DFT results

| Compound | Space group | System | Method | Remark | Result |
|---|---|---|---|---|---|
| Ag3NO3Se | R3c | Ge substituting for N, 1 in 4 | r2SCAN | - | a-axis length 8.532 angstrom; unit-cell parameter c 11.81 angstrom; mean shortest interatomic distance from the doping site 2.446 angstrom; relative variation of the volume per atom 3.921 % |
| InAuTe2 | P21, no. 4 | point defect Sb_Te (4-fold site), 1 of 16 replaced | PBEsol+D3(BJ) | doubtful: it includes the strain energy of another functional's geometry | energy of substitution 0.5 eV |
| Ga2CuZr6 | P31m, no. 157 | - | optB86b-vdW | - | DOS within ~0.4 eV of EF 1.163 states/eV per atom |
| Ni2Nb | I4/mmm, no. 139 | (0 0 1) surface, 15.6 Å thick film | r2SCAN+rVV10 | - | E_vac − EF 5.2 eV |
| SnPb4Se2Te3 | Imm2, no. 44 | (0 1 0) surface, 9.5 Å thick film | r2SCAN | - | electron affinity 3.7 eV |
| BiSc4Sb2 | I-42d, no. 122 | point defect Cd_Sb, 1 of 8 replaced | optB88-vdW | - | DOS within ~0.4 eV of EF 0.995 states/eV per atom |
| FeRuLaSi2 | I-4m2, no. 119 | - | PBEsol+DMFT | - | largest screened d-shell local moment in the paramagnetic phase 0.388 Bohr magnetons; maximum equal-time d-shell moment 1.761 Bohr magnetons; m*/m_band 1.301 |
| CaTeMoO6 | P-421m, no. 113 | - | r2SCAN+rVV10 | - | median energy of optical excitations 7.298 eV |
| MoMnFeAl | F-43m | (110) surface, 6.1 Å film | rev-vdW-DF2 | - | DOS within ~0.2 eV of EF 0.975 states/eV per atom; near-EF spin polarization -12.84 %; largest local magnetic moment (spin contribution) 2.530 Bohr magnetons |
| NaCl-type tin selenide | - | point defect I_Se, 1 of 16 replaced | r2SCAN | doubtful: the cells may differ in a second way, such as a distortion that only some of them made, so their differences needn't come from the stated change | a-axis length 6.120 angstrom; average distance from the dopant site to its 6 nearest neighbors 3.260 angstrom; relative variation of the volume per atom 4.773 % |
| CuCaF6 | R-3, no. 148 | neutral point defect Va_Cu, supercell of 32 atoms | r2SCAN+D3(BJ) | - | DOS within ~0.4 eV of EF 0.202 states/eV per atom; near-EF spin polarization -96.45 %; total spin magnetic moment of the cell 1 Bohr magnetons; largest local magnetic moment (spin contribution) 0.657 Bohr magnetons |
| RuTaGe | P-6m2, no. 187 | - | GAM | - | Debye temperature from elastic wave velocities 400.6 K |